DFT results

Task: estimate the DFT (r2SCAN) result for the trigonal Ge3SSeTe (11-20) surface (P3m1, no. 156) (slab thickness = 7.9 Å).
Answer: ionization potential 4.87 eV

Q: What does DFT (PBEsol) give for the rhombohedral ordered In0.4Ga0.4Al0.2P (11-20) surface (R3m, no. 160) (slab thickness = 6.0 Å)?
A: The surface energy is 0.82 J/m².

Q: What does HSE06@PBE give for monoclinic ordered W0.5Mo0.5S0.25Se1.75 (Pm, no. 6)?
A: The calculated widest gap near the Fermi level is 1.315 eV and the calculated gap between filled and empty levels is 1.315 eV.

Task: estimate the DFT (PBEsol) result for the trigonal Ti2NCl (10-10) surface (P-3m1, no. 164) (slab thickness = 10.5 Å).
Answer: surface energy 0.67 J/m²

Task: estimate the r²SCAN+SOC result for La_Ba in trigonal Ba3P (P-31m, no. 162) (substitution level 1/18).
Answer: density of states within about 0.4 eV of the Fermi level 1.203 states/eV per atom

Task: estimate the PET-OMat-S (machine-learned potential) result for rhombohedral Sc5Y2N7 (R-3m, no. 166).
Answer: shear modulus (Hill average) 135.8 GPa, Young's modulus (Hill average) 325.2 GPa, elastic constant C11 359.9 GPa, elastic constant C12 93.24 GPa, elastic constant C13 81.69 GPa and elastic constant C33 377.8 GPa

Task: estimate the rev-vdW-DF2 result for the rhombohedral NbScC2 (11-20) surface (R-3m, no. 166) (slab thickness = 9.6 Å).
Answer: density of states at the Fermi level 0.231 states/eV per atom

Task: estimate the DFT-LDA result for a neutral W vacancy (site 1 of 2) in TaW2Mo2N5 (P3m1) (40-atom cell, from the pure elements) (remark: doubtful: it includes the strain energy of another functional's geometry).
Answer: defect formation energy -0.40 eV

Q: What does HSE06@PBE give for orthorhombic antimony trisulfide (Sb2S3) (Pnma, no. 62)?
A: The calculated smallest direct gap is 1.709 eV.
In experiments on it, the smallest direct gap is 1.72 eV (single crystal, optical absorption).

Q: What does revPBE give for the γ-copper(I) bromide (1 1 0) surface (F-43m, no. 216) (slab thickness = 8.1 Å)?
A: The electron affinity is 2.84 eV.

Task: estimate the r²SCAN+rVV10 result for the (111) surface of In (Im-3m) (18.7 Å film) (remark: doubtful).
Answer: density of states within about 0.2 eV of the Fermi level 0.338 states/eV per atom

Q: What does DFT (PBE) give for K2ZnCdO3 (P21) (remark: doubtful: it includes the strain energy of another functional's geometry)?
A: The energy of formation is -1.23 eV per atom.

Task: estimate the HSE06@PBE result for wurtzite gallium nitride.
Answer: calculated widest gap near the Fermi level 2.936 eV and calculated gap between filled and empty levels 2.936 eV
In the lab, it shows a band gap of 3.4 eV (wurtzite, at Γ).

Q: What does PBE+D3(BJ) give for monoclinic GaB6As (C2, no. 5)?
A: The density of states within about 0.4 eV of the Fermi level is 0.134 states/eV per atom.

Q: What does DFT (PBEsol) give for monoclinic ordered Sn0.5Si0.5O2 (C2, no. 5)?
A: The mean electron mass is 0.62 electron masses.

Q: What does r²SCAN+D3(BJ)-ATM give for the trigonal ordered Ge0.5SiSn0.5C (11-20) surface (P3m1, no. 156) (slab thickness = 5.3 Å)?
A: The surface energy is 1.28 J/m².